DFT results

| formula | space group | case | theory | remark | result |
|---|---|---|---|---|---|
| HfO2 | P42/nmc | - | DFT-PBE | doubtful: it includes the strain energy of another functional's geometry | E − E(P21/c) 54.99 meV/atom |
| Sn2SSe | Pmm2 | on the lattice of Pb2SSe | DFT-PBE | - | ⟨dNN⟩ 2.843 Å; ⟨d⟩ from the Sn site to its 6 NNs 3.074 Å |